Computed values

| formula | symmetry | functional | formation energy [eV per atom] |
|---|---|---|---|
| BaSrHf2Te6 | P21/m | r²SCAN+rVV10 | -1.39 |